rev-vdW-DF2 run on HgGaCl4 in P-1, species: GaCl3 finished: energy to give off solid GaCl3 = 0.19 eV per formula unit of GaCl₃, relative mass loss Δm/m_0 for the first GaCl3 release step = 42.7 %